We ran LAK + Landauer transport on the W-decorated bcc Mo Σ11(113)[1-10] symmetric tilt GB (solute in place of Mo, solute density per area 3.04 nm⁻²) (remark: the same calculation in r2SCAN missed its lab check on pure metals' clean boundaries; the solute hardly binds there; the solute's site lies off the boundary plane; may not be converged) and found that its solute contribution to the specific grain boundary resistance is 0.020 fΩ m², its RA is 0.930 fΩ m², its mean probability of electron backscattering at the interface is 52.2 % and its Landauer G/A is 0.5615 ×10¹⁵ S/m².

We ran PBEsol + Landauer transport on the C interstitial solute at the 70° (10 -6 -4 1)/(8 -6 -2 -9) asymmetric GB in hcp-Ru (site no. 49 of 94 in order of increasing energy from a machine-learning potential, 0.99 solutes per nm²) (remark: the same calculation in r2SCAN missed its lab check on pure metals' clean boundaries) and found that its solute contribution to the specific grain boundary resistance is 0.040 fΩ m², its RA is 0.803 fΩ m², its average reflection probability R for electrons incident from the (10 -6 -4 1) grain is 52.9 %, its average reflection probability R for electrons incident from the (8 -6 -2 -9) grain is 58.6 % and its Landauer G/A is 0.6947 ×10¹⁵ S/m².

When Mn at the Σ9 (221)[1-10] symmetric tilt grain boundary in fcc Cu (substituting for Cu, 5.21 solute atoms per nm²) is calculated with r2SCAN + Landauer transport (remark: this method missed its lab check on pure metals' clean boundaries; what a magnetic solute adds depends strongly on the functional; may not be converged), the solute contribution to the specific grain boundary resistance is 0.094 fΩ m², the RA is 0.344 fΩ m², the mean probability of electron backscattering at the interface is 28.2 % and the Landauer G/A is 0.8191 ×10¹⁵ S/m².